tetragonal Ru$_2$HgSi (P4/mmm), neutral missing ruthenium atom, 32-atom cell, μ$_i$ = μ$_i$(pure element)
functional: DFT-PBEsol
E$_{form}$: 0.70 eV